DFT results

r2SCAN+rVV10 gives a surface O atom (bonded to Ga and Zn, and to Sn of the adsorbate; 0.7 Å below the adsorbate-free surface's top heavy atom) beside the adsorbed product of the step O-Sn(NMe2)3* + H2O → O-Sn(NMe2)2(OH)* + HNMe2 (earlier: Sn(NMe2)4 binds at O-H and loses NMe2 as HNMe2) on amorphous InGaZnO₄ bearing 6.9 OH groups per square nanometer (coverage 0.86 per nm²) (remark: one small patch, and a learned potential made the glass; the surface is metastable, as it has a lower form; the product may have lower forms) a bond distance R(O–Ga) of 1.84 Å, a bond distance R(O–Zn) of 1.88 Å and a surface–adsorbate O–Sn bond length of 2.16 Å.